Computed values

Crystal  Symmetry  Case  Theory  Remark  Surface energy [J/m²]
Fe3VSi2  C2/m, no. 12  (310) surface plane  r2SCAN  -  2.24
ordered Ga0.2Al0.8Sb  Imm2, no. 44  (110) surface plane  r2SCAN  -  0.76
CuTa2O6  P42/mnm  (110) surface  r2SCAN  -  0.99
YCo4B  P6/mmm  (11-20) surface  r2SCAN  -  2.17
Zn9Pd2Y3  Immm, no. 71  (011) surface plane  r2SCAN  -  1.29
Ca5Si2N6  C2/m, no. 12  (132) surface plane  r2SCAN  -  1.15
Zr3Ir  I-42m  (112) surface  r2SCAN  -  1.79
Bi3Au8Sr  R3m, no. 160  (10-11) surface plane  r2SCAN+rVV10  -  0.95
Nb2CH  P3m1  (10-13) surface  r2SCAN  -  2.29
PtGd3  Pnma, no. 62  (110) surface plane  r2SCAN  -  1.02
stannite-type SnHgCu2Te4  -  (111) surface plane  r2SCAN+rVV10  -  0.48
Ag2Ga2Te3S  C2  (001) surface  r2SCAN+rVV10  -  0.46
TaAgCa2O6  P2_1/m, no. 11  (001) surface plane  r2SCAN  may be polar  1.04
Bi4Te2S  R-3m  (10-17) surface  r2SCAN+D4  -  0.48
HfSi  Cmcm  (010) surface  r2SCAN  -  1.83
FeMo4B3  I4/mcm, no. 140  (112) surface plane  r2SCAN  -  3.25